Formula	Symmetry	Case	Theory	Work function φ [eV]	observed
Zr$_{2}$V$_{3}$Si$_{4}$	Pnma	(010) surface plane	r2SCAN	4.56	-
CoTh$_{3}$Te$_{2}$	C2/m	(001) surface plane, spin-paired calculation	r2SCAN	4.46	-
Rh$_{2}$Si	Pnma	(112) surface plane	r2SCAN	4.70	-
Ni4Pb3Si	P21/m	(001) surface, no spin	r2SCAN	3.97	-
NbB3	C2/c	(001) surface	r2SCAN	6.33	-
Sc$_{2}$MgO	R$\bar{3}$m	(10$\bar{1}$1) surface plane	r2SCAN	3.37	-
YGe$_{3}$	Cmcm	(150) surface plane	r2SCAN	3.93	-
Zr3AsTe3	P21/m	(100) surface	PBEsol	4.40	-
Mo2CoB2	Immm	(011) surface, no spin	r2SCAN	4.39	-
Gd$_{2}$Co$_{2}$Al	Immm	(013) surface plane	r2SCAN	3.54	-
Nb$_{5}$Si$_{2}$As	I4/mcm	(102) surface plane	r2SCAN	4.09	-
Mg$_{2}$Pt$_{3}$In	Cmmm	(131) surface plane	r2SCAN	4.53	-
Ti$_{3}$Ta$_{2}$C$_{4}$	C2/m	(101) surface plane	r2SCAN	4.25	-
Sm3Cu6Sn5	Immm	(031) surface	r2SCAN	3.59	-
Sc$_{2}$HfN$_{3}$	Immm	(105) surface plane	r2SCAN	1.77	-
Th$_{2}$C	Fd$\bar{3}$m	(111) surface plane	r2SCAN	3.51	-
Zr2AsTe2	R-3m	(0001) surface	r²SCAN+D4	5.02	-
Cr$_{2}$Rh$_{3}$	I4/mmm	(105) surface plane	r2SCAN	4.57	-
C54-titanium disilicide	-	(001) surface plane	r2SCAN	3.61	TiSi2 (Fddd): work function = 4 eV (approximate mid-value of reported values)
ZrCoP	Pnma	(112) surface plane, spin-paired calculation	r²SCAN+rVV10	3.99	-
La2Ni2Cu	Immm	(001) surface, no spin	r²SCAN+rVV10	2.48	-
L10 titanium aluminide	-	(110) surface plane	PBEsol	4.11	-
CaTi2N3	P-3m1	(10-11) surface	r2SCAN	1.44	-
monoclinic Zn₉Ni₃Tm(001) slab	C2/m	spin-paired calculation	r2SCAN	4.11	-